Computed values

| Compound | Space group | System | Functional | Result |
|---|---|---|---|---|
| Ba4 Na3 O1 Si1 | I4/mcm | face: (0 0 1) | a learned potential, on slabs that it relaxed and DFT didn't | area-weighted surface energy of the Wulff shape (MLIP-relaxed slabs, no DFT relaxation) 0.25 J/m^2; area fraction of the dominant facet family in the Wulff shape (MLIP-relaxed slabs, no DFT relaxation) 56 %; equilibrium morphology flatness from MLFF-optimised slabs without DFT re-optimisation 1.23; Wulff shape elongation (MLIP-relaxed slabs, no DFT relaxation) 1; Wulff shape sphericity (MLIP-relaxed slabs, no DFT relaxation) 0.92; {001} contribution to the surface area of the equilibrium crystal shape (ECS), from slabs optimized with an ML potential rather than DFT 22 % |
| 4H-gallium arsenide | - | - | a learned potential, on slabs that it relaxed and DFT didn't | area-weighted surface energy of the Wulff shape (MLIP-relaxed slabs, no DFT relaxation) 0.90 J/m^2; area fraction of the dominant facet family in the Wulff shape (MLIP-relaxed slabs, no DFT relaxation) 45 %; equilibrium morphology flatness from MLFF-optimised slabs without DFT re-optimisation 1; Wulff shape elongation (MLIP-relaxed slabs, no DFT relaxation) 1.19; Wulff shape sphericity (MLIP-relaxed slabs, no DFT relaxation) 0.93 |
| Ba5 Mo3 S11 | Aem2 | - | a learned potential, on slabs that it relaxed and DFT didn't | area-weighted surface energy of the Wulff shape (MLIP-relaxed slabs, no DFT relaxation) 0.36 J/m^2; area fraction of the dominant facet family in the Wulff shape (MLIP-relaxed slabs, no DFT relaxation) 75 %; equilibrium morphology flatness from MLFF-optimised slabs without DFT re-optimisation 5.78; Wulff shape elongation (MLIP-relaxed slabs, no DFT relaxation) 1.03; Wulff shape sphericity (MLIP-relaxed slabs, no DFT relaxation) 0.57 |
| Li3In3Rh4F24 | R-3 | - | a learned potential, on slabs that it relaxed and DFT didn't | area-weighted surface energy of the Wulff shape (MLIP-relaxed slabs, no DFT relaxation) 0.51 J/m^2; area fraction of the dominant facet family in the Wulff shape (MLIP-relaxed slabs, no DFT relaxation) 58 %; equilibrium morphology flatness from MLFF-optimised slabs without DFT re-optimisation 2.9; Wulff shape elongation (MLIP-relaxed slabs, no DFT relaxation) 1; Wulff shape sphericity (MLIP-relaxed slabs, no DFT relaxation) 0.73 |
| Cs1 Nb3 O7 | Pnma | - | a learned potential, on slabs that it relaxed and DFT didn't | area-weighted surface energy of the Wulff shape (MLIP-relaxed slabs, no DFT relaxation) 0.59 J/m^2; area fraction of the dominant facet family in the Wulff shape (MLIP-relaxed slabs, no DFT relaxation) 37 %; equilibrium morphology flatness from MLFF-optimised slabs without DFT re-optimisation 2.04; Wulff shape elongation (MLIP-relaxed slabs, no DFT relaxation) 1.1; Wulff shape sphericity (MLIP-relaxed slabs, no DFT relaxation) 0.85 |
| S14 Ti13 | Pm | - | a learned potential, on slabs that it relaxed and DFT didn't | area-weighted surface energy of the Wulff shape (MLIP-relaxed slabs, no DFT relaxation) 0.93 J/m^2; area fraction of the dominant facet family in the Wulff shape (MLIP-relaxed slabs, no DFT relaxation) 62 %; equilibrium morphology flatness from MLFF-optimised slabs without DFT re-optimisation 3.1; Wulff shape elongation (MLIP-relaxed slabs, no DFT relaxation) 1.11; Wulff shape sphericity (MLIP-relaxed slabs, no DFT relaxation) 0.72 |
| Al1 Cu1 Mg2 Se4 | I-42m | - | a learned potential, on slabs that it relaxed and DFT didn't | area-weighted surface energy of the Wulff shape (MLIP-relaxed slabs, no DFT relaxation) 0.64 J/m^2; area fraction of the dominant facet family in the Wulff shape (MLIP-relaxed slabs, no DFT relaxation) 40 %; equilibrium morphology flatness from MLFF-optimised slabs without DFT re-optimisation 1; Wulff shape elongation (MLIP-relaxed slabs, no DFT relaxation) 1.15; Wulff shape sphericity (MLIP-relaxed slabs, no DFT relaxation) 0.93 |
| In2Hf7N8 | P-3m1 | - | a learned potential, on slabs that it relaxed and DFT didn't | area-weighted surface energy of the Wulff shape (MLIP-relaxed slabs, no DFT relaxation) 0.88 J/m^2; area fraction of the dominant facet family in the Wulff shape (MLIP-relaxed slabs, no DFT relaxation) 70 %; equilibrium morphology flatness from MLFF-optimised slabs without DFT re-optimisation 4.57; Wulff shape elongation (MLIP-relaxed slabs, no DFT relaxation) 1; Wulff shape sphericity (MLIP-relaxed slabs, no DFT relaxation) 0.62 |
| Ca3 Mg2 Ru2 Si2 | I4/mmm | - | a learned potential, on slabs that it relaxed and DFT didn't | area-weighted surface energy of the Wulff shape (MLIP-relaxed slabs, no DFT relaxation) 1.05 J/m^2; area fraction of the dominant facet family in the Wulff shape (MLIP-relaxed slabs, no DFT relaxation) 30 %; equilibrium morphology flatness from MLFF-optimised slabs without DFT re-optimisation 1.73; Wulff shape elongation (MLIP-relaxed slabs, no DFT relaxation) 1; Wulff shape sphericity (MLIP-relaxed slabs, no DFT relaxation) 0.92 |
| CaNiSi$_{2}$O$_{6}$ clinopyroxene | - | - | a learned potential, on slabs that it relaxed and DFT didn't | area-weighted surface energy of the Wulff shape (MLIP-relaxed slabs, no DFT relaxation) 1.25 J/m^2; area fraction of the dominant facet family in the Wulff shape (MLIP-relaxed slabs, no DFT relaxation) 38 %; equilibrium morphology flatness from MLFF-optimised slabs without DFT re-optimisation 1.18; Wulff shape elongation (MLIP-relaxed slabs, no DFT relaxation) 1.08; Wulff shape sphericity (MLIP-relaxed slabs, no DFT relaxation) 0.91 |
| Ba2 S8 W3 | P321 | - | a learned potential, on slabs that it relaxed and DFT didn't | area-weighted surface energy of the Wulff shape (MLIP-relaxed slabs, no DFT relaxation) 0.36 J/m^2; area fraction of the dominant facet family in the Wulff shape (MLIP-relaxed slabs, no DFT relaxation) 75 %; equilibrium morphology flatness from MLFF-optimised slabs without DFT re-optimisation 5.95; Wulff shape elongation (MLIP-relaxed slabs, no DFT relaxation) 1; Wulff shape sphericity (MLIP-relaxed slabs, no DFT relaxation) 0.58 |
| bismuth indate (BiInO$_{3}$) | Pnma | - | a learned potential, on slabs that it relaxed and DFT didn't | area-weighted surface energy of the Wulff shape (MLIP-relaxed slabs, no DFT relaxation) 0.78 J/m^2; area fraction of the dominant facet family in the Wulff shape (MLIP-relaxed slabs, no DFT relaxation) 38 %; equilibrium morphology flatness from MLFF-optimised slabs without DFT re-optimisation 1.67; Wulff shape elongation (MLIP-relaxed slabs, no DFT relaxation) 1; Wulff shape sphericity (MLIP-relaxed slabs, no DFT relaxation) 0.87 |
| Cd1 Cs1 Ga3 Sn4 Te4 | P-3m1 | - | a learned potential, on slabs that it relaxed and DFT didn't | area-weighted surface energy of the Wulff shape (MLIP-relaxed slabs, no DFT relaxation) 0.35 J/m^2; area fraction of the dominant facet family in the Wulff shape (MLIP-relaxed slabs, no DFT relaxation) 40 %; equilibrium morphology flatness from MLFF-optimised slabs without DFT re-optimisation 1.82; Wulff shape elongation (MLIP-relaxed slabs, no DFT relaxation) 1; Wulff shape sphericity (MLIP-relaxed slabs, no DFT relaxation) 0.89 |
| Be3 Ni9 Si4 | P4/mmm | - | a learned potential, on slabs that it relaxed and DFT didn't | area-weighted surface energy of the Wulff shape (MLIP-relaxed slabs, no DFT relaxation) 2.09 J/m^2; area fraction of the dominant facet family in the Wulff shape (MLIP-relaxed slabs, no DFT relaxation) 62 %; equilibrium morphology flatness from MLFF-optimised slabs without DFT re-optimisation 1.04; Wulff shape elongation (MLIP-relaxed slabs, no DFT relaxation) 1; Wulff shape sphericity (MLIP-relaxed slabs, no DFT relaxation) 0.93 |
| B9 Mg2 V4 | R-3m | - | a learned potential, on slabs that it relaxed and DFT didn't | area-weighted surface energy of the Wulff shape (MLIP-relaxed slabs, no DFT relaxation) 1.37 J/m^2; area fraction of the dominant facet family in the Wulff shape (MLIP-relaxed slabs, no DFT relaxation) 55 %; equilibrium morphology flatness from MLFF-optimised slabs without DFT re-optimisation 3.59; Wulff shape elongation (MLIP-relaxed slabs, no DFT relaxation) 1; Wulff shape sphericity (MLIP-relaxed slabs, no DFT relaxation) 0.72 |
| CsCuSnSe3 | Cmcm | - | a learned potential, on slabs that it relaxed and DFT didn't | area-weighted surface energy of the Wulff shape (MLIP-relaxed slabs, no DFT relaxation) 0.29 J/m^2; area fraction of the dominant facet family in the Wulff shape (MLIP-relaxed slabs, no DFT relaxation) 47 %; equilibrium morphology flatness from MLFF-optimised slabs without DFT re-optimisation 1.07; Wulff shape elongation (MLIP-relaxed slabs, no DFT relaxation) 1.29; Wulff shape sphericity (MLIP-relaxed slabs, no DFT relaxation) 0.91 |